{"formula": "AlGa5As6", "sg": "P31m", "xc": "PET-MAD-S 1.6 (machine-learned potential)", "volume [Å³ per atom]": 22.9}
{"formula": "La2AlGaO6", "sg": "R-3, rhombohedral", "xc": "MACE-MPA-0 (machine-learned potential)", "formation energy [eV per atom]": -3.15}
{"formula": "CsRbLi4I6", "sg": "C2/m, monoclinic", "xc": "PBEsol", "hole mass (harmonic mean over directions) [m_e]": 0.741}
{"formula": "α-ThSi2-type SrSi2", "case": "(100) slab, 8.8 Å film", "xc": "PBEsol", "remark": "doubtful", "density of states within about 0.2 eV of the Fermi level [states/eV per atom]": 0.422}
{"formula": "Co3Ge2", "sg": "P-6m2, hexagonal", "xc": "PBE", "net magnetic moment [μB per atom]": 0.43}
{"formula": "alpha-Ti", "xc": "PBEsol", "density of states within about 0.2 eV of the Fermi level [states/eV per atom]": 1.067, "mean Fermi velocity [10⁵ m/s]": 2.747}
{"formula": "GeBi2S2Te2", "case": "Se_S defect (6-fold site) in a sheet, 1 in 8", "xc": "LDA", "remark": "doubtful: it includes the strain energy of another functional's geometry", "substitution energy [eV]": 0.26}
{"formula": "NbW3", "sg": "Cmmm, orthorhombic", "case": "(010) slab, 4.5 Å film", "xc": "PBEsol", "remark": "doubtful", "density of states within about 0.2 eV of the Fermi level [states/eV per atom]": 1.066}